Calculated properties

α-PbO2-type TiO2 with 2 Zn for Ti and 4 Sb for Ti in 12 formula units, lowest arrangement found, stress-free by PBEsol (remark: the same calculation in r2SCAN+rVV10 missed its lab check; these methods wrongly put other TiO2 phases below rutile; the α-PbO2-type cell's phonons weren't tested) → total-energy difference (this phase minus rutile) 2.0 meV per formula unit
an O vacancy with added F near the interface of SiO2 on the polar faces of 4H-SiC, 2.6 Å into the amorphous SiO2 from interface 1, the Si face, (0001), of 4H-SiC against SiO2 by r2SCAN (remark: one site in one model; the passivant doesn't stay bonded at the defect; not checked against measurements) → binding energy (positive if bound) relative to interstitial F 3.2 Å into the amorphous SiO2 (Fermi level at the CBM of 4H-SiC) 2.01 eV
gas-phase dissociation SeH(NEt2)⁻ (in loosely held pieces) → SeH + NEt2⁻ by ωB97M-V//ωB97X-D3(BJ) (remark: not checked against measurements) → ΔE$_{diss}$(0 K) 1.82 eV
amorphous In-Ga oxide (In:Ga = 2:1), O atom (bonded to 3 In and 1 Ga at 2.07 to 2.20 Å), defect-free, quenched sample 4 by r2SCAN (remark: such values missed their lab check; a learned potential made the glass) → ¹⁷O quadrupole coupling C_Q (eQV_zz/h) -1.72 MHz, quadrupolar asymmetry parameter η$_Q$ 0.06
W2C (P-31m), K migration by the vacancy mechanism, on W's site, paired with a vacancy of W, rich limits set by the pure elements or spontaneous vacancies, ignoring other compounds by r2SCAN (remark: this method missed its lab check; diffusion in real samples may be far faster) → W-rich activation energy for diffusion via equilibrium vacancies 4.02 eV, C-rich activation energy for diffusion via equilibrium vacancies 3.98 eV
Ga-Zn-O in the amorphous phase (Ga:Zn at. ratio 1:5), O atom (neighbours Zn at 1.98 Å (which has 4 O), Zn at 2.00 Å (4 O), Zn at 2.03 Å (4 O), Zn at 2.04 Å (4 O)), quenched structure 4, no defects, broadening of 1 eV, energy axis shifted so the ZnO peak matches experiment by r2SCAN with a full core hole (remark: such values missed their lab check; a learned potential made the glass) → onset energy of the oxygen K-edge NEXAFS spectrum at the 0.25 Mb level 532.11 eV, E$_{centroid}$ (O K-edge XAS, 528–548 eV) 538.35 eV, oxygen K-edge absorption peak energy (1st of 4 peaks) 534.8 eV, O K-edge absorption peak energy (2nd of 4 peaks) 537.1 eV, photon energy at the 3rd of 4 O K-edge absorption maxima 542.8 eV, O K-edge XAS peak position (4th of 4 peaks) 545.4 eV
monoclinic gallium oxide, Si–Zn defect pair (Si$_{Ga}$–Zn$_{Ga}$), energetically preferred configuration in each charge state by r2SCAN (remark: the supercell may bias an open shell's anisotropy; not checked against measurements) → lowest principal value of the force dipole tensor at defect charge q = +1, Fermi level at the top of the valence band (positive when it dilates the crystal) -5.5 eV, second-largest principal value of the elastic dipole tensor P$_{ij}$ at q = +1 with the Fermi level at the valence band edge (positive sign for expansion) -1.5 eV, elastic dipole tensor, max. principal value (q = +1, E$_F$ at VBM, > 0 for expansion) 0.1 eV
wurtzite gallium nitride, Ca–F defect pair (Ca$_{Ga}$–F$_{N}$), charge 0, spin 1/2, about C1 symmetry, nucleus: Ca with 1 F at 2.18 Å and 3 N at 2.21 to 2.24 Å, part of the defect, 3.12 Å from the atom with the most spin by HSE06 (remark: this charge is never the stable one; the isotropic part lacks core polarization) → a$_{iso}$ for calcium-43 -25.1 MHz, anisotropic ⁴³Ca hyperfine constant b (A∥ = a + 2b) -3.21 MHz
clean InAs(111)B-(2×2) surface, reaction Sb(CH3)3(g) → Sb(CH3)2* + CH3* (dissociative adsorption) at two atoms of one trimer (bare As and bare As), surface supercell of 1.92 nm² by r2SCAN+rVV10 (remark: other bonds change too) → difference in zero-point energy between the product and the separated reactants (product minus reactants) 0.04 eV
Al$_3$InAs$_4$ (P$\bar{4}$3m), Rh substituting for Al, atomically ordered alloy by DD-RSH-CAM → maximum stable charge state 1 e, q$_{min}$ (lowest stable charge state) -2 e
the reaction Ru(acac)2(CO)2* → Ru(acac)(CO)2* + acac* on Ru(0001) precovered with 5.0 H per nm², 1.59 nm² cell, acac: acetylacetonate by rev-vdW-DF2 (remark: this method missed its lab check on clean surfaces' barriers; the search may have missed a lower arrangement of the layer; DFT didn't follow the whole path) → activation barrier relative to the adsorbed reactant 0.67 eV, apparent activation barrier, referenced to the gas-phase reactant -2.01 eV
Br/InP(110) with 5.4 Br atoms nm⁻² adsorbed on the originally clean surface, reaction HBr(g) → Br(surface) + 1/2 H2(g), cell area 1.47 nm² by r2SCAN+rVV10 (remark: this method missed its lab check on metals; a rebuilt layer, which a real surface needn't reach) → avg. reaction energy, zero to current coverage -1.24 eV
a 4-atom Nb cluster on Ti(0001), lowest form found, unreacted with the surface by PBEsol (remark: the same calculation in r2SCAN+rVV10 missed its lab check; the program warned about an electronic state; the slab's magnetism may be an artefact) → average adatom–adatom binding energy per atom of the cluster, isolated-adatom reference (positive = attractive) 0.87 eV, E_(N−1) + E$_1$ − E$_N$ (adsorbed clusters and isolated adatom) 1.02 eV, per-atom energy with the bulk metal as zero 0.72 eV, mean adsorption energy per atom relative to free atoms (positive = exothermic) 6.98 eV, fragmentation energy into adsorbed clusters of 2 and 2 atoms 1.32 eV
wurtzite polymorph of AlN with As substituting for 8.33 of every 100 anions, stress-free Al$_{48}$N$_{44}$As$_4$ supercell, coherent polarization reversal via the layered hexagonal structure by r2SCAN (remark: not checked against measurements) → ferroelectric switching barrier 370.6 meV per formula unit, energy of the switched state relative to the initial state, with the dopant sites unchanged 0.0 meV per formula unit, spontaneous polarisation along c, taken as half the switched charge 125.3 μC/cm2
bare rutile GeO$_2$(110), ordered monolayer of the thiol C8H18S (R-SH → RS* + H*, R = octyl, H* on a surface anion) by optB88-vdW on rev-vdW-DF2 geometries (remark: not checked against measurements; sensitive to the slab's thickness; a small difference, which magnifies errors; at one density or more, not every molecule is bonded to the surface; at one density or more, protons moved, so the layer isn't quite the equation's product) → energy change per molecule added on taking the packing density from 3.74 to 4.20 per nm² (negative if energy is released) -1.3 eV
interstitial N at the coincidence interface of tetragonal MoSi2(110) with N-terminated TiN(111), 1 solute per 0.71 nm², 4:9 surface unit cell match, twist angle 0.1°, TiN strain 0.9% and 0.6% by PBEsol (remark: the same calculation in r2SCAN missed its lab check; an idealized interface, with no sites tried inside the TiN; the fracture surfaces are metastable) → free-surface minus interface segregation energy per solute atom (Rice-Wang, negative = embrittling), with the solute on the MoSi$_2$ fracture surface -1.80 eV
Zn2SnO4 (P4122) with Ce on 6.25% of the Zn sites (1.5×10²¹ cm⁻³), periodic array of neutral dopants, site beside 4 O, at the undoped r2SCAN lattice, site symmetry 2, no spin-orbit coupling by HSE06 on r2SCAN geometries (remark: this method missed its lab check) → Moss–Burstein shift from rigid-band filling of the pure host to the same electron concentration 1.384 eV, optical effective mass for the same electron doping modeled by a rigid Fermi-level shift in the undoped host 0.454 m0, rigid-band unscreened plasma energy of the pristine host at equal electron density 2.17 eV
Mn migration along the Σ5 (310)[001] symmetric tilt grain boundary in fcc Cu by RPBE (remark: the same calculation in r2SCAN missed its lab check) → energy penalty for substitutional occupancy by Mn relative to its most stable state there 0.00 eV, substitutional manganese–copper vacancy pair energy relative to the most stable manganese state there 0.59 eV, Mn interstitial(cy) energy relative to the Mn ground-state configuration there 0.26 eV
clean cobalt (0001) surface, reaction WCl5 → WCl4* + Cl* (dissociative adsorption), surface supercell of 0.84 nm² by transition-state theory on r2SCAN+rVV10 (remark: this method missed its lab check on barriers; its electronic state is in doubt) → log10 k$_{ads}$→TS (k in s⁻¹) at 100 °C 10.1, log10 k$_{ads}$→TS (k in s⁻¹) at 200 °C 10.6, log10 k$_{ads}$→TS (k in s⁻¹) at 300 °C 10.9, log10 k$_{ads}$→TS (k in s⁻¹) at 400 °C 11.1
interstitial O near the interface of amorphous Al2O3 on amorphous SiO2, 5.5 Å into the amorphous Al2O3 from interface 2, bonded to 1 O at charge +2, bonded to 2 Al at charge -2 by r2SCAN (remark: one site in one model; includes a wider rearrangement of the stack; the defect moves or rebonds away from this site; not converged with the cell's size; its depth differs with its charge; the same calculation in HSE06 missed its lab check) → (0/-2) charge transition level above the VBM of amorphous Al$_2$O$_3$ 1.52 eV
gas-phase adduct of WO(NH$_2$)$_2$F$_2$ with NH$_3$ preceding protonolysis to WO(NH$_2$)$_3$F and HF, singlet spin state by ωB97M-V//ωB97X-D3(BJ) (remark: not checked against measurements) → H − H(separated reactants) at 298 K -71.1 kJ mol⁻¹
reaction [Pd(C$_3$H$_2$O$_4$)(H$_2$O)$_2$] + C$_3$H$_2$O$_4$²⁻ ⇌ [Pd(C$_3$H$_2$O$_4$)$_2$]²⁻ + 2 H$_2$O in aqueous solution, ligand, in any protonation state: malonate by PBE0-D3(BJ)/SMD//B3LYP-D4 with no outer waters (remark: the same calculation in ωB97M-V/SMD missed its lab check; the method's mean absolute error on like measurements is 10.0 log units) → binding constant expressed as log10 K at 25 °C 16.4
Al$_3$Ni$_2$ (P$\bar{3}$m1), vacancy-assisted K migration, substituting for Ni, as a complex with a vacant Ni site by PBEsol on r2SCAN geometries (remark: not checked against measurements; the host rearranges differently round the pair and the lone vacancy; in the lowest pair an atom of Al has filled the Ni vacancy and left its own site empty) → solute–vacancy binding enthalpy at 0 K (positive when the pair is bound) 2.54 eV
Zn2SnO4 (P4122), Ni on Sn's site by r2SCAN with HSE06 band edges (remark: less sure for a partly filled d or f shell; the host's gap may be too narrow; this method missed its lab check) → (0/1-) acceptor level above the valence band 2.25 eV, (0/1-) acceptor level below the conduction band 1.02 eV, (1-/2-) double acceptor level above the valence band 2.86 eV, (1-/2-) double acceptor level below the conduction band 0.42 eV
bare Si$_{0.5}$Ge$_{0.5}$(100) in the p(2×2) buckled-dimer reconstruction, surface Si atom (bonded to 2 Si and Ge, and to F of the adsorbate; 0.4 Å below the adsorbate-free surface's top heavy atom) beside reacted ClF3 (split into Cl (on Ge) and 3 × F (on Si)), adsorbed at an areal density of 0.82/nm² by PBEsol ΔSCF on r2SCAN+rVV10 geometries (remark: one random arrangement of the alloy; other products may be lower) → binding energy E$_b$ of the silicon 2p3/2 level with respect to the vacuum level of the surface without adsorbates (calibrated to one measured line) 104.84 eV, ΔBE(Si 2p3/2) vs. the substrate peak 0.54 eV
AlGa$_3$P$_4$ (P$\bar{4}$3m), Ca substituting for Ga, atomically ordered alloy by HSE06 (remark: not checked against measurements) → PL band width W(300 K) for electron capture by the 0 state 0.27 eV
short-circuited Mo(110)/Hf$_{0.5}$Zr$_{0.5}$O$_2$(001)/Mo(110) capacitor with a polar Pca2_1 film, 8 cation planes thick, ordered alloy, bcc Mo strained to fit the film, abrupt single-domain model, polarization counted from cubic fluorite, with Zn in place of all the outermost cations and 1 O removed for each outermost cation at its top interface, polarized toward the top interface by PBEsol on r2SCAN+rVV10 geometries (remark: not checked against measurements; the film became distorted at an interface) → top-interface CBO shift from the stoichiometric-interface value 0.20 eV
amorphous In-Ga-Zn oxide (In:Ga:Zn = 2:1:3), Zn atom (bonded to 4 O; 3.82 Å from the defect) at interstitial H (charge -1; as H on metal; nearest metals Ga at 1.6 Å, Zn at 1.9 Å, Zn at 3.1 Å, In at 3.2 Å and In at 3.3 Å) by HSE06 on r2SCAN geometries (remark: such values missed their lab check; a learned potential made the glass; usually not the lowest form at this charge; includes a lasting rearrangement of the glass) → electric quadrupole interaction constant C_Q(⁶⁷Zn) 31.2 MHz
monoclinic hafnium oxide, interstitial Ni, spin-polarized, total moment 0 μB at charge state +2 and 1 μB at charge state +1 by DD-r2SCAN (remark: a lower electronic state was found; the host also self-traps holes; such barriers missed their lab check, and real ones can be far lower) → hole capture barrier E$_b$ (classical, CCD, initial charge state q = +1) 0.57 eV, nonradiative hole capture barrier in the Marcus approximation, charge state +1 before capture 0.51 eV
Si-terminated bare CoSi$_2$(111) surface (outermost trilayer Si-Co-Si), Al atom (bonded to 3 N, and to Co of the surface) of intact adsorbed Al(NMe2)3, adsorbed at an areal density of 0.91/nm² by PBEsol ΔSCF on r2SCAN+rVV10 geometries (remark: its lab check passed, but had no case like this; its calibration, in a metal, may not carry over) → binding energy of the Al 2p3/2 photoemission line (zero at the Fermi level, calibrated using one measured line) 73.14 eV
the product complex of the gas-phase ligand exchange Ir(acac)(cod) + AlCl3 → Ir(cod)Cl + Al(acac)Cl2, singlet; acac: acetylacetonate, cod: 1,5-cyclooctadiene by ωB97X-D3(BJ) → scissile Ir–O bond distance 3.42 angstrom, Mayer bond index of the Ir-O bond that the reaction cleaves 0.00, scissile Al–Cl bond distance 2.38 angstrom, Mayer bond index of the Al-Cl bond that the reaction cleaves 0.59, separation of the iridium and chlorine atoms between which the reaction forms a bond 2.36 angstrom, MBO of the Ir–Cl bond that forms in the reaction 0.54
NbSi$_2$ (niobium disilicide) (P6$_2$22), vacancy-assisted Mo migration, substituting for Nb, as a complex with a vacant Nb site by RPBE on r2SCAN geometries (remark: the same calculation in r2SCAN missed its lab check; an upper bound) → diffusion activation energy at constant vacancy concentration 4.71 eV